[PET-OMat-S (machine-learned potential)] TaAlN2 (11-20) [#156], 4.7 Å film: surface energy per unit area = 1.7 J m-2
[HSE12s] TaCrAlC (11-20) [#187], 6.0 Å film (remark: doubtful: it includes the strain energy of another functional's geometry): surface energy per unit area = 2.5 J m-2
[SOGGA] LaScNi2Ga2 (10-10) [#164], 14.7 Å film (remark: doubtful: it includes the strain energy of another functional's geometry): surface energy per unit area = 1.6 J m-2
[HSE06 hybrid DFT] Zr2Sb (100) [#139], 4.1 Å film (remark: doubtful: it includes the strain energy of another functional's geometry): surface energy per unit area = 1.6 J m-2
[DFT (PBEsol)] CoFe [Pm-3m], (110) surface, 9.9 Å film: surface energy per unit area = 2.6 J m-2
[HSE06 hybrid DFT] GaAl3PSb3 (11-20) [#160], 10.6 Å film (remark: doubtful: it includes the strain energy of another functional's geometry): surface energy per unit area = 0.5 J m-2
[HSE06 hybrid DFT] NaCl-type InSe (001), 8.7 Å film (remark: doubtful: it includes the strain energy of another functional's geometry): surface energy per unit area = 0.2 J m-2
[PBEsol+D3(BJ)] GaAl2As3 (110) [#36], 12.0 Å film (remark: doubtful: it includes the strain energy of another functional's geometry): surface energy per unit area = 1.0 J m-2
[PET-OMat-S (machine-learned potential)] Pb4SnS5 (100) [#87], 9.3 Å film (remark: doubtful: the cells may differ in a second way, such as a distortion that only some of them made, so their differences needn't come from the stated change): surface energy per unit area = 0.2 J m-2
[HSE06 hybrid DFT] Mg4NbPd5 [P4/mmm], (101) surface, 8.7 Å film (remark: doubtful: it includes the strain energy of another functional's geometry): surface energy per unit area = 1.5 J m-2
[rMS-RPBEl] BaPdInGa (11-20) [#160], 8.9 Å film (remark: doubtful: it includes the strain energy of another functional's geometry): surface energy per unit area = 0.6 J m-2
[DFT (PBEsol)] YSc5S6 (010) [#12], 5.5 Å film: surface energy per unit area = 1.1 J m-2
[DFT (PBEsol)] Sr2CaP4 (010) [#43], 8.6 Å film: surface energy per unit area = 0.6 J m-2
[DFT (PBEsol)] InPS2Se2 (100) [#5], 8.8 Å film: surface energy per unit area = 0.3 J m-2
[MACE-MPA-0 (machine-learned potential)] Zr2Ni2Sb [P4/mbm], (101) surface, 9.6 Å film: surface energy per unit area = 1.6 J m-2
[SevenNet-0+D3(BJ) (machine-learned potential)] orthorhombic LaYO3 [Pnma], (001) surface, 8.8 Å film: surface energy per unit area = 1.3 J m-2
[DFT (PBEsol)] NiAgCu2Al6 (010) [#8], 8.2 Å film: surface energy per unit area = 1.2 J m-2
[DFT (PBEsol)] Ta2WSi2 (101) [#127], 12.4 Å film: surface energy per unit area = 2.7 J m-2
[OFR2] Ag2In (001) [#63], 12.0 Å film (remark: doubtful: it includes the strain energy of another functional's geometry): surface energy per unit area = 0.7 J m-2
[HSE06 hybrid DFT] IrPd5 (11-20) [#187], 5.5 Å film (remark: doubtful: it includes the strain energy of another functional's geometry): surface energy per unit area = 1.7 J m-2
[r2SCAN meta-GGA] Co2ZnSn4 [R-3m], (10-11) surface, 10.8 Å film: surface energy per unit area = 0.9 J m-2
[DFT-LDA] V2In (100) [#139], 4.7 Å film (remark: doubtful: it includes the strain energy of another functional's geometry): surface energy per unit area = 2.1 J m-2
[DFT (PBEsol)] Zr4NbC4 (001) [#87], 7.0 Å film: surface energy per unit area = 1.8 J m-2
[HSE12s] ZrV3C4 (11-20) [#166], 4.5 Å film (remark: doubtful: it includes the strain energy of another functional's geometry): surface energy per unit area = 3.3 J m-2